First-principles data

Sc5TiIn6(001) (space group No. 71), thickness t = 13.3 Å; DFT-r2SCAN; surface energy: 1.04 J/m2